First-principles data

[r²SCAN+rVV10] SrLaAgSe2S (space group Cmcm, #63): enthalpy of formation = -1.84 eV atom⁻¹